* Be and Hf co-doped wurtzite AlN (25% and 25% of cation sites, respectively), stress-free, one quasi-random Al24Be12Hf12N48 cell: r2SCAN+rVV10 Bader charge of Hf (average) 2.35 e